[r²SCAN] beta1-SiNi₃: average v_F = 1.725 10⁵ m/s
[rSCAN] MoSe2, sheet (remark: doubtful: it includes the strain energy of another functional's geometry): formation energy = -0.6 eV/atom
[GGA-PBE] Nb₂MnSi₆ [C222, no. 21], under biaxial strain of +1% in the (001) plane: lattice parameter a = 4.678 Å, b-axis length = 8.301 Å, lattice constant c = 6.506 Å, calculated density = 5.380 g cm⁻³, average nearest-neighbor distance = 2.522 Å, shortest Nb–neighbor distance in the first coordination shell = 2.560 Å
[GGA-PBEsol] MgCoO₂ [Pmc2₁, no. 26], under biaxial strain of -0.75% in the (001) plane: lattice parameter a = 3.213 Å, b-axis length = 5.510 Å, lattice constant c = 5.189 Å, calculated density = 4.167 g cm⁻³, average nearest-neighbor distance = 1.945 Å, shortest O–neighbor distance in the first coordination shell = 1.941 Å